Simulation summary

Q: What does rev-vdW-DF2//r2SCAN+rVV10 give for the reaction O-H* + InMe3 → O-InMe2* + CH4 (first ligand exchange) on hydroxylated α-Al₂O₃(0001) surface with 5.1 nm⁻² terminal and 5.1 nm⁻² bridging OH (A_cell = 1.37 nm²) (remark: r2SCAN+rVV10 missed its lab check on barriers; includes a rearrangement after desorption)?
A: The overall barrier (largest rise from any state to a later one, desorption included) is 0.46 eV.

Q: What does r²SCAN give for substitutionally Si-doped Zn₂SnO₄ (P₄₁₂₂) (25% of Sn sites, 3.1×10²¹ cm⁻³) (non-SOC calculation, ordered array of neutral impurities, host at its undoped r2SCAN lattice constants) (remark: not checked against measurements)?
A: The shift of the valence band edge on doping (aligned at the host's cores) is 0.079 eV, the spectral weight kept by the valence band edge is 92 %, the share of the valence band edge on Si is 0.1 %, the shift of the conduction band edge on doping (aligned at the host's cores) is 0.089 eV, the spectral weight kept by the conduction band edge is 99 % and the share of the conduction band edge on Si is 2.8 %.